{"formula": "bare Ag(111)", "case": "ordered monolayer of the thiol C12H10S (R-SH → RS* + ½ H2, R = biphenyl-4-yl), 4.63 molecules per nm², 2 per cell", "xc": "rev-vdW-DF2", "remark": "not checked against measurements", "surface work function prior to functionalisation [eV]": 4.76}